Simulation summary

Task: estimate the G0W0 from HSE06 result for Cs3As in P63cm (on the r2SCAN+rVV10 structure).
Answer: calculated band gap Eg 1.03 eV

Task: estimate the HSE06, corrected for spin-orbit coupling result for Cu12Sb4S13 tetrahedrite.
Answer: calculated band gap Eg 0.00 eV

Q: What does G0W0 from r2SCAN give for CsCl-type CsI in Pm-3m (on the r2SCAN+rVV10 structure)?
A: The calculated band gap Eg is 6.36 eV.
Experiment gives it a band gap of 6.2 eV.

Q: What does GGA-PBEsol give for monoclinic CaTe2O5 in P21/c?
A: The calculated band gap Eg is 3.21 eV.